DFT results

r2SCAN meta-GGA predicts that Al₃CrZr₂ (P6₃/mmc, no. 194) has an interband contribution to ε_2 at 0.5 eV of 30, an interband contribution to ε_2 at 0.75 eV of 29, an interband contribution to ε_2 at 1 eV of 31, an interband contribution to ε_2 at 1.25 eV of 27, an interband contribution to ε_2 at 1.5 eV of 27 and an interband contribution to ε_2 at 2 eV of 23.
r²SCAN + SOC predicts that C₁₀H₇ClO (Pna2₁, no. 33) has a spin-orbit-induced spin splitting in the valence band of 0.00 meV and a CB spin splitting of 0.00 meV.
r2SCAN meta-GGA predicts that BeS (R3m) has a 3p-projected electron count per S site in the occupied bands of 4.5 and a S 3p-band center vs. VBM (occupied states) of -2.75 eV.
r2SCAN meta-GGA gives Sc₂CuSeS₃ (R3̄m, no. 166) an average Bader volume per Cu atom of 14.1 Å^3, an average Bader volume per Sc atom of 10.1 Å^3, an average Bader volume per Se atom of 30.1 Å^3 and an average Bader volume per S atom of 26.8 Å^3.